Compound  Space group  Case  Functional  μe (AMSET, 600 K) [cm²/(V s)]  Electron mobility μe at 600 K along the second-highest-mobility axis (AMSET) [cm²/(V s)]  Ratio of POP to total scattering rate for electrons in the pristine crystal at T = 600 K [%]  Fröhlich scattering rate for electrons in the pristine material at 600 K [per ps]  Electron drift mobility μ computed using AMSET at a carrier density of 10¹⁹ cm⁻³ and 600 K [cm²/(V s)]  n-type electrical conductivity from AMSET at a carrier density of 10¹⁹ cm⁻³ and T = 600 K [S/cm]
LiSrBi  P6_3/mmc  temperature: 600, bands: hse06, carriers: electrons, doping: 19  AMSET without the carriers' screening of phonons (r2SCAN's bands fitted to HSE06's, with spin-orbit coupling)  26  33  96  176.6  25  40